## Li4FeCrO6 (space group P1, No. 1)
hybrid DFT (HSE06) results
max abs(m) in Fe atomic spheres: 3.29 μB
max abs(m) in Cr atomic spheres: 1.62 μB
max abs(m) in O atomic spheres: 0.14 μB

## UGeMoO6 (space group P4_2nm, No. 102)
hybrid DFT (HSE06) results
max abs(m) in Mo atomic spheres: 1.67 μB
max abs(m) in U atomic spheres: 0.99 μB

## CuMnAu2O6 (space group C2/c)
hybrid DFT (HSE06) results
max abs(m) in Mn atomic spheres: 3.25 μB
max abs(m) in Cu atomic spheres: 0.98 μB
max abs(m) in O atomic spheres: 0.13 μB

## NiMn4O8 (space group C2/m, No. 12)
hybrid DFT (HSE06) results
max abs(m) in Mn atomic spheres: 3.97 μB
max abs(m) in Ni atomic spheres: 1.46 μB